{"formula": "CoNbTiSi2", "sg": "C2/m", "xc": "GGA-PBEsol", "volume per atom [Å^3/atom]": 14}
{"formula": "MoVNbSi2", "sg": "Cmmm", "xc": "HSE", "volume per atom [Å^3/atom]": 14}